Simulation summary

* hydroxylated monoclinic HfO2(-111), with 2.3 terminal OH and 2.3 bridging OH per nm², band of the symmetric Ga-C stretch of CH2 bonded to C and Ga (2 modes per cell) at the reacting site after the step O-H* + GaEt3 → O-GaEt2* + C2H6, 1.3 nm² cell: DFT-PBEsol (remark: not checked against measurements; the product may have lower forms; less sure, as it couples to atoms that were held; rough, from few k-points) infrared intensity (per cell, summed over both in-plane directions) 500 km/mol
* Pd2Si (space group P-62m), dissolved Cd, rich limits set by the pure elements or spontaneous vacancies, ignoring other compounds: optB86b-vdW on r2SCAN geometries (remark: not checked against measurements; this route is in doubt) equilibrium activation energy of diffusion as an interstitial, from its most stable site (Pd-rich) 5.49 eV, equilibrium activation energy of diffusion as an interstitial, from its most stable site (Si-rich) 4.55 eV
* Al(CH3)F2* → AlF2* + CH3* on Pt(111): RPBE//rev-vdW-DF2 (remark: a bond is so stretched that an adsorbate may be little more than its pieces) activation barrier from the adsorbed reactant 0.04 eV
* amorphous oxide of In and Ga in the atomic ratio 1:1, O atom (bonded to 3 Ga; 3.17 Å from the defect) at an O vacancy (charge 0; the missing O was bonded to 3 In and 1 Ga; nearest metals Ga at 1.5 Å, In at 2.0 Å, In at 2.4 Å, In at 2.5 Å and Ga at 3.5 Å): DFT-r2SCAN (remark: not checked against measurements; a learned potential made the glass; with the core hole its sign may differ) initial-state O 1s binding-energy shift (relative to its element's mean in the defect-free film) 0.07 eV, initial-state O 1s binding-energy shift (relative to the same atom without the defect) -0.05 eV
* reaction Ir(hfac)(CO)2* → Ir(hfac)(CO)* + CO* on Ir(211) precovered with 5.5 CH3 per nm², 1.82 nm² cell, hfac: hexafluoroacetylacetonate: harmonic transition-state theory on optB88-vdW//rev-vdW-DF2 (remark: the same calculation in rev-vdW-DF2 missed its lab check on clean surfaces' barriers; the saddle has no imaginary mode on a rigid slab; may be too fast, as any rise to the separated fragments isn't counted) log10 of the forward rate constant in s⁻¹ (200 °C) 12.6, log10 of the forward rate constant in s⁻¹ (300 °C) 12.6, log10 of the forward rate constant in s⁻¹ (400 °C) 12.5, log10 of the reaction probability per collision from the gas (300 °C, if the layer doesn't block it) 0.0
* HfZrO4 (space group Pc), Mg on Hf's site next to W on Hf's site, polar orthorhombic phase, Hf and Zr in alternate (001) planes, charge +1, spin 1/2, about C1 symmetry, nucleus: Zr with 7 O at 2.02 to 2.28 Å, 2.28 Å from the atom with the most spin: DFT-HSE06 quadrupole coupling eQVzz/h of ⁹¹Zr -34.3 MHz, field-gradient asymmetry η 0.14, net spin on the atom (in its Voronoi cell) -0.011 electrons, net s spin on the atom (in its PAW sphere) -0.002 electrons, net p spin on the atom (in its PAW sphere) -0.001 electrons, net d spin on the atom (in its PAW sphere) -0.008 electrons
* amorphous Si3N4 with 4.3 F and 4.3 NH per nm², C atom (bonded to 2 C and N) of intact adsorbed aniline, coverage 0.86 per nm²: r2SCAN on r2SCAN+rVV10 geometries (remark: one small patch, and a learned potential made the glass; the surface is metastable, as it has a lower form) Bader charge of C (ground state) 0.24 e, Bader charge of C (with the core hole, counting its charge) -0.87 e, adsorbate's gain of Bader electrons with the core hole (which overstates the charge transfer) 0.12
* reaction CH3OH* → CH3* + OH* on Ru(0001) precovered with 1.3 hfac per nm², 1.59 nm² cell, hfac: hexafluoroacetylacetonate: harmonic transition-state theory on RPBE//rev-vdW-DF2 (remark: the barrier may be too high, as the path starts above the reactants' lowest state) log10 of the forward rate constant in s⁻¹ (200 °C) -6.7, log10 of the forward rate constant in s⁻¹ (300 °C) -3.0, log10 of the forward rate constant in s⁻¹ (400 °C) -0.5, log10 of the backward rate constant in s⁻¹ (300 °C, per site at unit coverages) -8.8, log10 of the reaction probability per collision from the gas (300 °C, if the layer doesn't block it) -17.6
* reaction in which HF2⁻ cleaves the Ti–N bond of TiF3-NHTi(OH)3, a model fragment of an oxidised titanium nitride surface, in an aqueous medium, microsolvated by 3 extra waters, 1 mol/L etchant, metal binds the entering ligand first: r2SCAN-D4/SMD//B3LYP-D4 (remark: this method missed its lab check; the metal has fewer neighbors than in many solids, so may react far more easily than its film; the metal may hold too few waters; ωB97M-V's barriers on metals are below measured ones; forms with a further bridge, which can be much lower, were left out) Gibbs energy barrier at 25 °C (largest rise from the reactants or any minimum reached first) 39.4 kJ/mol, log10 of the Eyring rate per bond in s⁻¹ (25 °C, 1 mol/L of etchant) 5.9
* tetragonal rutile SnO2, oxygen self-interstitial (O_i), total spin moment of 1 μB in the +1 charge state and 0 μB in the 0 charge state: DFT-HSE06 (remark: the carrier changes its orbital on the way; such barriers missed their lab check, and real ones can be far lower) classical capture barrier from the configuration-coordinate curves (electron capture at charge +1) 0.01 eV, Marcus capture barrier (electron capture at charge +1) 0.03 eV, Marcus capture barrier (hole capture at charge 0) 0.06 eV
* amorphous In-Ga-Zn oxide (In:Ga:Zn = 3:2:1), Ga atom (bonded to 4 O; 3.69 Å from the defect) at an O vacancy (charge +2; the missing O was bonded to 1 In and 2 Ga; nearest metals In at 1.9 Å, Ga at 2.2 Å, Ga at 2.7 Å, Ga at 3.4 Å and Ga at 3.5 Å): LAK on r2SCAN geometries (remark: such values missed their lab check; a learned potential made the glass; includes a lasting rearrangement of the glass) quadrupole coupling C_Q of ⁷¹Ga -25.6 MHz
* hydroxylated α-Al2O3(0001) slab carrying 15.3 bridging OH groups per square nanometer of surface, C atom (in a molecule with no bond to the surface; bonded to 3 H and Si; one of 3 alike) of intact adsorbed SiMe3(NEt2), areal coverage of 0.73 per square nanometer: PBEsol ΔSCF on r2SCAN+rVV10 geometries (remark: not checked against measurements) core-level C 1s binding-energy shift (relative to C bonded to 3 H and Si in gaseous SiMe3(NEt2)) -0.64 eV
* reaction Ni(CH2CHCH2)Cp(g) + 44/5 O2(g) → Ni(s) + 8 CO2(g) + 17/5 H2(g) + 8/5 H2O(g): CCSD(T) with measured sublimation enthalpies reaction enthalpy at 298 K -38.45 eV
* gas-phase dissociative electron attachment e⁻ + AsMe2(NEtMe) → AsMe2 + NEtMe⁻: PBE0-D3(BJ)//ωB97X-D3(BJ) (remark: not checked against measurements) thermochemical threshold energy at 0 K 1.78 eV
* a CuInP2S6-type monolayer of CuInP2Se6, at +1% biaxial strain, relaxed from a polar start, dipole pointing up: DFT (LDA) (remark: not checked against measurements) lattice constant 6.366 Å, thickness between its outer atomic planes 3.43 Å, out-of-plane 2D polarization (positive upward) 2.73 pC/m, electrostatic potential step (vacuum above minus below) 0.308 V, mean in-plane 2D stress (positive if tensile) 0.89 N/m
* GaP, chromium substitutional on gallium (Cr_Ga), charge -2, spin 5/2, about Td symmetry, nucleus: Ga with 4 P at 2.31 to 2.38 Å, 3.83 Å from the atom with the most spin, mean of 12 alike: PBEsol on HSE06 geometries (remark: the isotropic part lacks core polarization) isotropic ⁶⁹Ga hyperfine coupling a 40.4 MHz, axial ⁶⁹Ga hyperfine coupling b (A∥ = a + 2b) 0.56 MHz